Si(100)-(2×1):H,NH2 (one of each per dimer, NH2 at the same end of every dimer in a row), band of the Si-N stretch of NH bonded to Mo and Si (mixed with the Mo-N stretch of NH bonded to Mo and Si; the lower in wavenumber of 2 such; one mode per cell) at the reacting site after the step N-H* + MoO2Cl2 → N-MoO2Cl* + HCl, simulation cell of 1.2 nm² by DFT-PBEsol (remark: not checked against measurements; the product may have lower forms; rough, from few k-points) → in-plane IR intensity per cell (x + y) 3.5 km/mol
amorphous SiO2 on (-201) β-Ga2O3, O atom (bonded to 3 Ga at 1.89 to 1.93 Å; 3.0 Å from the defect's centre; 1.4 Å into the β-Ga2O3 from the interface) at interstitial H (charge -1; 1.1 Å into the β-Ga2O3 from the interface) in a stack by DFT-HSE06 (remark: one small model of the interface; includes a wider rearrangement of the stack; a lower structure may be missing) → q_O (IAO, ground state) -0.78 e
gaseous Ge(MeCp)2, name: bis(methylcyclopentadienyl)germanium by G0W0@ωB97X-D3(BJ)//ωB97X-D3(BJ) (remark: not checked against measurements) → electron binding energy of occupied level 15, numbered downward from the highest with degenerate levels taken together 21.1 eV, electron binding energy of occupied level 16, numbered downward from the highest with degenerate levels taken together 22.1 eV, electron binding energy of occupied level 17, numbered downward from the highest with degenerate levels taken together 23.7 eV, electron binding energy of occupied level 18, numbered downward from the highest with degenerate levels taken together 26.6 eV
a-SiO2 with a low mass density, reaction Si-O + HCl → Si-Cl + H-O of one molecule with one Si-O bond, one bond selected for low E_TS, r = 1.62 Å, CN(attacked Si) = 4 O, CN(leaving O) = 2 Si, θ(Si–O–Si) = 129° by PBE0-D3(BJ) on r²SCAN+rVV10 geometries (remark: the glass is a bond-switching model; the attacked bond doesn't fully break) → calculated transition-state band gap at Γ 7.27 eV, calculated Γ–Γ gap of the periodic cell in the product configuration 7.23 eV
InP (F-43m) with F on 3.12% of the P sites (6.1×10²⁰ cm⁻³), periodic array of neutral dopants, at the undoped r2SCAN+rVV10 lattice, site symmetry mm2, no spin-orbit coupling by TASK on r²SCAN geometries (remark: not checked against measurements; another form is close in energy, and other methods may prefer it) → doping-induced shift of the lowest sublevel of the split valence band edge -0.103 eV, Bloch spectral weight of the lowest level of the split VBM 58 %, shift caused by doping in the second lowest of the levels split from the top of the valence band 0.031 eV, share of the valence-band-edge spectral weight in the second-lowest split level 29 %
otherwise H-covered diamond(111), reaction H(g) + NH2* → NH* + H2(g) (abstraction by a radical) at a surface C atom, a neighbouring C bears H, 0.88 nm² cell by HSE06-D3(BJ)//r²SCAN+rVV10 with a CCSD(T) cluster correction (remark: r2SCAN+rVV10 missed its lab check on barriers) → E_a (relative to the adsorbed state) 0.60 eV, apparent barrier referenced to separated reactants 0.61 eV, reverse barrier from the adsorbed products 0.82 eV, overall reaction barrier, maximum energy rise from any state to a subsequent state, including product desorption 0.61 eV
gaseous Al2(hmds)2(Me)2(NH2)2 in the saturated vapor over solid Al2(hmds)2(Me)2(NH2)2, hypothetical molecular crystal, P21/c, primitive cell containing 2 f.u., structure prototype: the Ga analog by PBE0-D4//rev-vdW-DF2 (remark: the same calculation in rev-vdW-DF2 missed its lab check on differences between like compounds; melting and decomposition are ignored; this method overstates metal-organics' vapor pressures, on average over tenfold; a very soft mode may overstate the entropy and pressure) → mole fraction at the temperature giving a vapor pressure of 1 Torr 1
beta-Si3N4 (P63/m), P on N's site, 6h N site, charge -2, P relaxed off the site, no free-carrier scattering, 1e20 defects/cm³ by HSE06 (partly with r²SCAN force constants) + T-matrix and Boltzmann transport (remark: the same calculation in r2SCAN missed its lab check on dopants that give free carriers; the defect's scattering is probably a little low; this method makes the pure crystal's conductivity far too high) → lattice thermal conductivity perpendicular to the c axis at room temperature 67.4 W m-1 K-1, c-axis lattice thermal conductivity κ_L at room temperature 107 W m-1 K-1
α-Al2O3 (R-3c, no. 167), Ge_{Al}-La_{Al} pair, charge -1, atom: Ge with 6 O at 2.04 to 2.32 Å, part of the defect by r²SCAN ΔSCF (remark: such values missed their lab check) → Ge 2p binding energy minus that of germanium substituting for aluminum in charge state +1 -2.98 eV, initial-state term of ΔE_B(Ge 2p) (reference: Ge on the Al site, defect charge +1) -2.84 eV, core-hole screening contribution to the Ge 2p binding-energy shift with respect to substitutional Ge_Al with charge +1 -0.14 eV
amorphous In-Zn oxide (In:Zn = 1:2), O atom (neighbours Zn at 1.98 Å (which has 4 O), Zn at 2.04 Å (4 O), Zn at 2.06 Å (4 O), In at 2.17 Å (6 O)), defect-free, quenched sample 7 by HSE06 ΔSCF on r²SCAN geometries (remark: not checked against measurements; a learned potential made the glass) → O 1s core-level shift (CLS) from the mean O binding energy in the pristine film 0.17 eV
one Mn adatom at the A step of Ni(111), the step with a square microfacet by transition-state theory on r²SCAN+rVV10 with RPBE's prefactor (remark: this method missed its lab check on barriers; the prefactor is assumed, and may be tenfold off) → single-path rate of adatom descent at the step via atomic exchange at 25 °C 4200 s⁻¹, single-path rate of adatom descent at the step via atomic exchange at 100 °C 230000 s⁻¹, single-path rate of adatom descent at the step via atomic exchange at 250 °C 2.1e+07 s⁻¹, single-path rate of adatom descent at the step via atomic exchange at 400 °C 2.7e+08 s⁻¹
4H-SiC, B_{C}-P_{Si} pair, 4H polytype, charge +1, spin 1/2, on the quasi-cubic site of C and the quasi-cubic site of Si, about C1 symmetry, nucleus: P with 3 C at 1.82 Å and 1 B at 1.87 Å, part of the defect, 1.87 Å from the atom with the most spin by DFT-HSE06 → atomic spin population (Voronoi partitioning) 0.005 electrons, net s-electron spin within the atom's projector augmented-wave sphere -0.002 electrons, site-projected net spin of p character (PAW sphere) -0.008 electrons, d contribution to the site's PAW-sphere spin magnetisation 0.010 electrons
adsorbed niobium cluster of 5 atoms on single-layer MoTe2, lowest-energy 3D or upright configuration by r²SCAN+rVV10 → shortest Nb-Nb internuclear distance in the cluster 2.34 Å, shortest distance to a surface Te atom 2.74 Å, net Bader charge of the cluster 1.40 e, net spin magnetisation of the cluster by Hirshfeld partitioning 0.0 μ_B, cluster–support adhesion energy, E_adh (gas-phase cluster fixed in the adsorbed geometry as reference, positive for binding) 4.56 eV
gaseous ZrF2(OH)2, name: difluorodihydroxozirconium by binary-encounter-Bethe (BEB) theory on G0W0 levels//ωB97X-D3(BJ) (remark: not checked against measurements) → total ionization cross section at an incident electron energy of 200 eV 9.22 Å², total ionization cross section at an incident electron energy of 500 eV 5.90 Å², total ionization cross section at an incident electron energy of 1000 eV 3.71 Å²
non-crystalline In-Ga oxide of metal composition In:Ga = 2:1, O atom (bonded to 3 In and 1 Ga; 3.20 Å from the defect) at an O vacancy holding one H (charge +1; as H on metal; the missing O was bonded to 2 In and 1 Ga; nearest metals In at 1.9 Å, Ga at 2.0 Å, In at 2.5 Å, In at 3.4 Å and In at 3.4 Å) by DFT-r2SCAN (remark: not checked against measurements; a learned potential made the glass; without the cell's charged background, about 0.2 eV higher per unit of positive charge; with the core hole its sign may differ) → ΔE_B(O 1s, initial state) with respect to the pristine-film O average 0.34 eV, O 1s binding energy shift in the initial-state approximation, relative to the same atom without the defect 0.20 eV
B3-type ZnO with cation-site occupancies of 16.7% Li and 16.7% In, zero pressure, one Zn32Li8In8O48 SQS by DFT-PBEsol (remark: not checked against measurements) → a 4.594 Å
Ta2N (P-3m1, no. 164), substrate-free layer, 0.71 nm thick, parallel to the (10-10) plane, atomic layers: 8, termination: Ta on both faces, as-cut spacing to next Ta layer: 0.89 Å, temperature: 300 K, transport direction: [0001] by PBEsol on rescaled r²SCAN geometries (remark: not checked against measurements; functionals differ widely on its moments) → ballistic conductance normalised to width 6.95 G₀/nm, area-normalized ballistic conductance 0.761 ×10¹⁵ S/m², conductance per unit cross section relative to bulk in the ballistic limit 0.836, σ/σ_bulk (same constant τ) 0.392
Re (P63/mmc, no. 194), N at a vacancy trap site, nitrogen uptake from NH3 with H2 evolution, at a site bordered by 5 Re, counting the cost of creating the vacancy by DFT-r2SCAN (remark: not checked against measurements) → heat of solution without zero-point correction 3.41 eV, dissolution energy including zero-point vibrational energy 3.00 eV
non-crystalline Ga-Zn oxide of metal composition Ga:Zn = 5:1, Ga atom (bonded to 5 O; 3.22 Å from the defect) at interstitial H (charge -1; as a hydroxyl; nearest metals Zn at 2.3 Å, Ga at 2.3 Å, Ga at 2.4 Å, Ga at 2.7 Å and Ga at 3.0 Å) by DFT-r2SCAN (remark: such values missed their lab check; a learned potential made the glass; metals trap two of the electrons; includes a lasting rearrangement of the glass) → ⁷¹Ga quadrupolar coupling constant C_Q -14.6 MHz, η_Q 0.49
AlN, Hf_{Al}-Si_{Al} pair, charge +1, spin 1/2, about C1 symmetry, nucleus: Al with 4 N at 1.86 to 1.94 Å, 2.94 Å from the atom with the most spin by DFT-HSE06 (remark: sensitive to the k-mesh; the isotropic part lacks core polarization) → smallest-magnitude principal value of the ²⁷Al hyperfine tensor 0.99 MHz, aluminum-27 A-tensor principal value ranked second by magnitude -7.16 MHz, largest-magnitude principal component of A(²⁷Al) -7.47 MHz
monoclinic HfO2 (P21/c, no. 14), Ca_{Hf}-F_{O} pair, charge 0, spin 1/2, on the O site with 3 Hf at a mean 2.08 Å, about C1 symmetry, nucleus: Hf with 7 O at 1.98 to 2.30 Å, 2.12 Å from the atom with the most spin by DFT-HSE06 (remark: this charge is never the stable one; the isotropic part lacks core polarization) → ¹⁷⁷Hf isotropic hyperfine parameter a_iso -23.6 MHz, ¹⁷⁷Hf dipolar HFC A_dip (A∥ = A_iso + 2A_dip) 1.78 MHz
GaN, Cd_{Ga}-Mn_{Ga} pair, charge +1, spin 1, about Cs symmetry, nucleus: N with 1 Mn at 1.74 Å, 2 Ga at 2.01 Å and 1 Cd at 2.28 Å, 1.74 Å from the atom with the most spin by r²SCAN on HSE06 geometries (remark: in a test radical the isotropic part was over 25% off the all-electron value) → ¹⁴N Fermi contact hyperfine constant -1.37 MHz, ¹⁴N dipolar HFCC A_dip (A∥ = A_iso + 2A_dip) -1.73 MHz
Si–N bond cleavage in SiF3-NHBH2 (a cluster model of SiBN) by H3PO4 in aqueous solution, with 3 extra explicit water molecules and 1 M etchant, via an associative route by PBE0-D3(BJ)/SMD//B3LYP-D4 (remark: this method missed its lab check; the change with temperature is unreliable; ωB97M-V's Si-N barriers are far below those from measured etch rates) → log10(k_Eyring/s⁻¹) per bond at 80 °C with 1 mol/L etchant 2.8, log10(k_Eyring/s⁻¹) per bond at 160 °C with 1 mol/L etchant 2.8
Rh(CH2CHCH2)(CO)2 adsorbed on Rh(111) with a precoverage of 2.0 CH2CHCH2 nm⁻², A = 1.01 nm² by optB88-vdW//rev-vdW-DF2 (remark: the same calculation in rev-vdW-DF2 missed its lab check on clean surfaces) → surface binding energy of the adsorbate, E_b (negative if bound) -3.24 eV, ΔE_ads relative to the clean surface (positive = weaker adsorption) 0.01 eV